{"formula": "clean (0001) surface of ruthenium in comparison with amorphous SiO2 bearing 4.1 OH per square nanometer", "case": "initial uptake of AlCl3 with no inhibitor, precursor supplied at 10 Pa", "xc": "transition-state theory on optB88-vdW//r²SCAN+rVV10 (no better than guessing on published processes)", "remark": "r2SCAN+rVV10 missed its lab check on sticking probabilities; first steps on ideal surfaces, not a film's selectivity; one patch of a glass that a learned potential made; the reference surface relaxed to a lower form; the slab has a lower form; this approach missed its lab check on selectivity; uptake on Ru(0001) may be too high; uptake on SiO2 may be too high", "log10 of the uptake rate on Ru(0001) over that on SiO2 (150 °C)": 0.0, "log10 of the uptake rate on Ru(0001) over that on SiO2 (250 °C)": 0.0, "log10 of the uptake rate on Ru(0001) over that on SiO2 (350 °C)": 0.0}